Simulation summary

Compound, Space group, Functional, Result, experiment
hexagonal Pt-Cu compound PtCu, "P-6m2, #187", r2SCAN, volume per atom 13.7 Å3/atom, -
tetragonal ordered CoIn0.2Ga0.8, "P4/mmm, #123", r2SCAN, cobalt 3d occupation number per atom 8.0; mean energy of the filled cobalt 3d states measured from the Fermi level -1.89 eV; indium 5s occupation number per atom 1.0; mean energy of the filled indium 5s states measured from the Fermi level -7.04 eV; indium 5p occupation number per atom 2.3; mean energy of the filled indium 5p states measured from the Fermi level -4.40 eV, -
rhombohedral Y2AuAl6Ge4 (yttrium gold aluminum germanide), "R-3m, #166", r2SCAN, Al–Ge nearest-neighbor distance 2.53 Å; Au–Al nearest-neighbor distance 2.56 Å; Y–Ge nearest-neighbor distance 2.97 Å, -
tetragonal Cl2 F4 K2 Se1, "I4/mmm, #139", r2SCAN, energy offset between the first and second valence bands 1.52 eV, -
tetragonal Rh-Cu-Ga compound RhCuGa4, "I41/amd, #141", r2SCAN, free-carrier plasma frequency 6.77 eV; Fermi-surface rms average of vF 8.48 ×10⁵ m/s; ρλ 9.50 ×10⁻¹⁶ Ω m²; minimum plasma energy ħω_p 6.50 eV; largest principal value of ωp 6.91 eV; ρ0λ along the best axis 9.18 ×10⁻¹⁶ Ω m², -
trigonal Cs3Pb2Br9 (cesium lead bromide), "P-3m1, #164", r2SCAN+rVV10, solar energy absorption of an opaque layer 83 %; light transmittance τv of a 10 nm layer 89 %; spectral extent of optical hyperbolicity 0.00 eV; mean imaginary dielectric constant ε₂ due to interband transitions at wavelengths of 800 to 2500 nm 3.8, -
Ca2PdN, Cmcm, r2SCAN, Ca–N nearest-neighbor distance 2.39 Å; Pd–Pd nearest-neighbor distance 2.71 Å, -
monoclinic La2RhSi (lanthanum rhodium silicide), "P21/m, #11", r2SCAN, shear modulus μ 19.7 GPa; elastic modulus 53.9 GPa; Poisson's ratio (μ) 0.37; theoretical density 6.74 g/cm³; bulk modulus 67.5 GPa; A^U 0.79, -
orthorhombic Ta-Cr-Co compound TaCrCo, "Imma, #74", r2SCAN, Cr–Cr nearest-neighbor distance 2.33 Å; Cr–Co nearest-neighbor distance 2.42 Å; Ta–Co nearest-neighbor distance 2.77 Å, -
monoclinic Al2S3 (aluminum sulfide), "C2/m, #12", HSE06, calculated band gap 2.50 eV, "Al2S3 (α, P61): band gap 4.1 eV (300 K)"
AcRuOsSi2, I-4m2, r2SCAN, actinium 6d occupation number per atom 2.2; mean energy of the filled actinium 6d states measured from the Fermi level -3.24 eV; actinium 5f occupation number per atom 0.5; mean energy of the filled actinium 5f states measured from the Fermi level -3.30 eV; ruthenium 4d occupation number per atom 7.5; mean energy of the filled ruthenium 4d states measured from the Fermi level -2.45 eV, -
Na2PdCl6, R-3, r2SCAN+rVV10, effective mass of holes in the a–b plane 7.8 mₑ; hole effective mass along the c axis 4.4 mₑ, -
triclinic Gd1 Na3 O8 P2, "P-1, #2", r2SCAN, on-site magnetic moment m_Gd 6.87 Bohr magnetons, -
Rb3NaAu2As2, Pm, r2SCAN+rVV10, energy offset between the first and second valence bands 0.46 eV, -
Li8CoO5F, P1, HSE06, calculated band gap 3.39 eV, -
tetragonal Mn-Zn-Al compound MnZnAl2, "I-4m2, #119", r2SCAN, Mn–Al nearest-neighbor distance 2.65 Å; Zn–Al nearest-neighbor distance 2.65 Å, -